Formula  Symmetry  System  Functional  Remark  Result
TiN(001)/a-SiO$_{2}$/TiN(001) stack with 1.7 extra O atoms per nm²  -  O atom (bonded to 2 Si at 1.62 to 1.71 Å with an angle of 96°; 2.6 Å from the defect's centre; 3.8 Å into the amorphous SiO2 from the electrode's outer plane) at interstitial O (2.0 Å into the amorphous SiO2 from the electrode's outer plane) in a stack  PBEsol ΔSCF on r2SCAN geometries  atoms' shifts narrowly missed their lab check; one small model of the interface  change in the same atom's O 1s binding energy on introducing the defect -1.22 eV; initial-state O 1s binding energy shift relative to the same atom in the defect-free structure -1.30 eV; final-state term of ΔE$_{B}$(O 1s) relative to the same atom in the defect-free model 0.08 eV
ClF3 adsorbed on 4H-SiC(0001), with one OH on each top Si atom  -  coverage 1.02 per nm², intact  rev-vdW-DF2//r2SCAN+rVV10  not checked against measurements; an idealized termination  ΔE$_{ads}$ (negative means binding) -0.48 eV
Ta6 cluster adsorbed on clean TiC(100)  -  unreacted with the surface  r2SCAN+rVV10  this method missed its lab check; a larger cell may hold a lower, longer shape; the program warned about an electronic state  energy of the heaped or upright form less the flat-lying form 1.00 eV
dimerized Si(100)-(2×1) surface saturated with one Cl atom per dimer atom  -  HfCl4 adsorbed, cell footprint 1.18 nm²  rev-vdW-DF2//r2SCAN+rVV10  not checked against measurements  ΔE$_{ads}$ for the molecularly adsorbed state (negative = stable) -0.29 eV
Mo(110), with half a layer of O in threefold hollows (2×1)  -  C atom (bonded to 3 H and C; one of 2 alike) of intact adsorbed AlMe2(OiPr), coverage 0.89 per nm²  r2SCAN ΔSCF on r2SCAN+rVV10 geometries  not checked against measurements; at best metastable, as a reacted form is lower  core-level C 1s binding-energy shift (relative to C bonded to 3 H and C in gaseous AlMe2(OiPr), after adding the adsorbate-free surface's work function) -0.72 eV; initial-state part of the C 1s shift (relative to C bonded to 3 H and C in gaseous AlMe2(OiPr), after adding the adsorbate-free surface's work function) 1.15 eV; final-state (screening) part of the C 1s shift (relative to C bonded to 3 H and C in gaseous AlMe2(OiPr), after adding the adsorbate-free surface's work function) -1.87 eV
amorphous oxide with a metal composition of In:Ga:Zn = 5:1:3  -  Zn atom (bonded to 4 O; to 5 O without the defect; 2.18 Å from the defect) at an O vacancy holding two H (charge 0; as two H on metals; the missing O was bonded to 2 In and 1 Zn; nearest metals In at 2.1 Å, In at 2.1 Å, Zn at 2.2 Å, In at 3.2 Å and Zn at 3.2 Å)  HSE06 on r2SCAN geometries  such values missed their lab check; a learned potential made the glass  ⁶⁷Zn quadrupole coupling C_Q (eQV_zz/h) -25.7 MHz
HfO$_{2}$ (polar orthorhombic Pca2₁) doped with Y on 12.5% of the cation sublattice and charge-balanced by vacancies on 3.12% of O sites  -  zero stress, single Hf$_{28}$Y$_{4}$O$_{62}$ SQS, homogeneous polarization switching via the tetragonal phase  HSE06 on r2SCAN+rVV10 geometries  -  calculated bandgap (at the transition state) 5.6 eV
gas-phase reaction WF6 + SiH3OSiOSiH3 → W(SiF(OSiH3)2)F5  -  second reactant: a molecular model of a twofold Si, which is a silylene; surface modeled: silica  transition-state theory with Eckart tunneling on PW6B95-D3(BJ)//ωB97X-D3(BJ)  not checked against measurements  log10 k at 100 °C (high-pressure limit, k in cm³ molecule⁻¹ s⁻¹) -14.9; log10 k at 200 °C (high-pressure limit, k in cm³ molecule⁻¹ s⁻¹) -15.0; log10 k at 300 °C (high-pressure limit, k in cm³ molecule⁻¹ s⁻¹) -15.0; log10 k at 400 °C (high-pressure limit, k in cm³ molecule⁻¹ s⁻¹) -15.0
gas-phase dissociative electron attachment e⁻ + RuEt(CO) → Ru(CO) + C2H5⁻  -  -  ωB97M-V//ωB97X-D3(BJ)  not checked against measurements  thermochemical threshold at 0 K 2.66 eV
pair of neutral C and Ir atoms in vacuum  -  lowest-energy electronic solution found, vs. two non-interacting atoms  scalar-relativistic PBE0  not checked against measurements  interatomic potential energy U(r) at r = 0.2 Å 7285.3 eV; interatomic potential energy U(r) at r = 0.25 Å 4467.1 eV; interatomic potential energy U(r) at r = 0.3 Å 2919.3 eV; interatomic potential energy U(r) at r = 0.35 Å 1967.2 eV; interatomic potential energy U(r) at r = 0.4 Å 1360.8 eV; interatomic potential energy U(r) at r = 0.45 Å 967.9 eV
ruthenium  P6$_{3}$/mmc  close-packed steps (A and B in turn) on the (0001) surface, stepped (01$\bar{1}$6) face without reconstruction, monolayer steps, 7.0 Å terrace width, two alternating step edges averaged  DFT (PBEsol)  -  reduction in step energy per period due to relaxation 103 meV; additional missing neighbours per period along the step compared with the terraces (within 3.15 Å) 2; repeat distance along the step 2.69 Å; step height h 2.12 Å
m-hafnium oxide  -  Mn$_{\mathrm{Hf}}$ center, total magnetic moment 3 μB for q = 0 and 4 μB for q = -1  DFT (r2SCAN)  such barriers missed their lab check, and real ones can be far lower  ΔE$_{b}$ for e⁻ capture (Marcus), initial charge state 0 0.58 eV
decomposition of SiH$_{2}$OH* to SiH$_{2}$* + OH* on the Si-terminated (10$\bar{1}$1) facet of hexagonal-phase MoSi$_{2}$  -  -  rev-vdW-DF2  -  length of the breaking O-Si bond in the transition state 2.37 Å; rigid-slab imaginary frequency at the first-order saddle point, given as a positive number 137 1/cm; q$_{ads}$(TS), net Bader charge -0.60 e; zero-point energy correction to the forward activation energy -0.01 eV
the intermediate in the aqueous cleavage of the Si-O bond of Si(OH)3-OSi(OH)3 (a cluster model of SiO2) by water (helped by F⁻)  -  3 further explicit waters, etchant at 1 mol/L, associative path; at this point: adduct  B3LYP-D4/C-PCM  -  distance between the central Si and the leaving O 1.675 Å
gaseous MoCl2(NMe2)⁻  -  quintet, anion of: dichloro(dimethylamido)molybdenum  PBE0-D3(BJ)//ωB97X-D3(BJ)  -  E$_{el}$(S = 1) − E$_{el}$(S = 2) 0.46 eV
amorphous oxide with a metal composition of In:Ga:Zn = 1:4:1  -  In atom (bonded to 5 O; 3.34 Å from the defect) at an O vacancy (charge +2; the missing O was bonded to 1 In and 2 Ga; nearest metals In at 2.2 Å, Ga at 2.7 Å, Ga at 2.8 Å, In at 3.3 Å and Ga at 3.5 Å)  HSE06 on r2SCAN geometries  such values missed their lab check, which had only other elements; a learned potential made the glass  C_Q (e²qQ/h) of ¹¹⁵In -204 MHz
one Cu atom on suspended single-layer 1H-TaS$_{2}$ with one O substituting for S on the upper side  -  -  r2SCAN+rVV10 on rev-vdW-DF2 geometries  not checked against measurements; noisy, as this method makes the sheet falsely magnetic  out-of-plane diffusion barrier across the sheet from the top side, from the landing site 2.51 eV; activation energy for passing through the sheet from below, starting from the landing site 2.93 eV
gaseous Zn2(C5H15N2Si)2(Et)2 (C5H15N2Si has SMILES CN(C)[N-][Si](C)(C)C)  -  from the crystal with space group P-1, 1 formula unit per primitive cell, an ordered model of a disordered crystal  rev-vdW-DF2  -  dipole moment μ 0.00 D; mean r(Zn–C) 1.971 Å; mean r(Zn–N) 2.071 Å
titanium monosilicide  Pnma  Al$_{\mathrm{Ti}}$ center  LAK + defect scattering theory  not checked against measurements; only the initial slope, as a whole at.% may add far less  orientationally averaged specific residual resistivity (dilute limit) 49.0 μΩ cm per at.%
surface-bound CO on silicon-terminated TaSi$_{2}$(10$\bar{1}$2)  -  -  rev-vdW-DF2  -  ΔZPE of adsorption 0.07 eV; net QTAIM charge on the adsorbate -0.38 e; Δφ on adsorption at 1.53 nm² per adsorbate 0.05 eV; largest harmonic frequency of the adsorbed species 1947 1/cm
rutile-type TiO$_{2}$ with 1 Al and 1 Ta substituted on the Ti sublattice per 8-formula-unit cell  -  SnO$_{2}$-clamped (101) epitaxial film, most stable arrangement identified, space group P1, ideal rutile axis convention, fixed-strain monodomain values at 0 K  DFT (LDA)  the same calculation in r2SCAN+rVV10 missed its lab check; for one orientation of the dopants; undoped rutile TiO2 comes out much too soft  out-of-plane dielectric constant between fields of ±1 MV/cm 86.8; P$_{ind}$ normal to the film (E = 1 MV/cm, stiffer sense) 7.10 μC cm⁻²; out-of-plane energy storage density at 1 MV/cm (stiffer polarity) 3.43 J/cm³
a free-standing (11-20) film of 10 cation layers cut from α (corundum, R-3c) Al2O3  -  indexed on a 4.8 × 4.8 × 13.0 Å cell, bare  one-shot HSE06 on r2SCAN+rVV10 orbitals and geometries  this method missed its lab check; the k-mesh can miss a band edge  ionization energy from the bulk VBM averaged over both surfaces 9.61 eV
bare W(110)  -  ordered monolayer of the sulfonic acid C4H10O3S (R-SO3H → RSO3* + ½ H2, R = butyl)  r2SCAN+rVV10 on rev-vdW-DF2 geometries  not checked against measurements; a small difference, which magnifies errors  reaction energy per additional molecule as coverage goes from 3.54 to 4.04 nm⁻² (negative if favourable) -3.4 eV; reaction energy per additional molecule as coverage goes from 4.04 to 4.72 nm⁻² (negative if favourable) -3.3 eV
a-InGaZnO$_{4}$ model prepared by cooling at 270 K/ps  -  In atom (bonded to 5 O at 2.06 to 2.24 Å), no defects, quench #8  r2SCAN with semicore states  such values missed their lab check, which had only other elements; a learned potential made the glass; the sign means little, as η is near 1  C_Q (e²qQ/h) of ¹¹⁵In 98 MHz
gaseous SiCl4(NHMe2)  -  name: tetrachloro(dimethylamine)silicon  ωB97M-V//ωB97X-D3(BJ)  -  proportion of Cl 3p character in the vertically ionised molecular orbital 99 %; RMS radius of the orbital vacated by vertical ionization 1.9 Å
the gas-phase ion-pair formation e⁻ + SnCl2(OH)2 → SnCl(OH)2⁺ + Cl⁻ + e⁻  -  -  B2GP-PLYP-D3(BJ)//ωB97X-D3(BJ)  not checked against measurements  thermochemical threshold at 0 K 8.37 eV
gas-phase reaction SiCl3(CH2CH2CH3) + cyclo[OSiH2OSiH2OSiH2] → SiCl2(CH2CH2CH3)(OSiH2OSiH2OSiH2Cl)  -  second reactant: a molecular model of a siloxane ring of three Si; surface modeled: silica  ωB97X-D3(BJ)  -  R_Si–Cl (reacting bond in reactant 1) 2.04 Å; Mayer bond order of the first reactant's reacting silicon–chlorine bond 1.20; Hirshfeld atomic charge on silicon in reactant 1 0.36 e; r(Si-O) for the reacting bond of reactant 2 1.64 Å; Mayer bond index for the Si-O bond that reacts in the second reactant 1.11; q$_{Hirshfeld}$(Si) at the reaction site in reactant 2 0.51 e
amorphous oxide with a metal composition of In:Ga:Zn = 4:2:3  -  O atom (bonded to 2 In and 1 Ga; 2.86 Å from the defect) at interstitial H (charge +1; as a hydroxyl; nearest metals Ga at 2.4 Å, In at 2.7 Å, Ga at 2.8 Å, In at 2.8 Å and In at 2.8 Å)  LAK on r2SCAN geometries  such values missed their lab check; a learned potential made the glass  ¹⁷O quadrupolar coupling constant C_Q 4.43 MHz
unimolecular decomposition of the free TaO cation to O + Ta⁺  -  -  ωB97M-V//ωB97X-D3(BJ)  not checked against measurements; an atom's spin-orbit lowering may be too small  dissociation energy D_0 7.32 eV
gas-phase dissociative electron attachment e⁻ + SiCpMe2 → SiMe2⁻ + Cp  -  -  CCSD(T)//ωB97X-D3(BJ)  not checked against measurements  thermochemical threshold at 0 K 1.58 eV
clean (111) surface of copper  -  reaction Si(nBu)(OH)3 → C4H11O3Si* + H* (by C-H scission; Si(nBu)(OH)3 = butyltrihydroxysilane), cell footprint 0.88 nm²  r2SCAN+rVV10  crowded by its periodic images  d$_{TS}$(C–H) of the bond cleaved in the reaction 1.75 Å; lower limit on the imaginary-mode wavenumber at the TS 800 1/cm
gaseous BrCl  -  name: bromine monochloride  B2GP-PLYP-D3(BJ)//ωB97X-D3(BJ)  not checked against measurements  vertical IP 10.83 eV; adiabatic IP 10.77 eV; vertical electron affinity (VEA) 1.09 eV; electron affinity (adiabatic) 2.59 eV; VDE of the anion 4.07 eV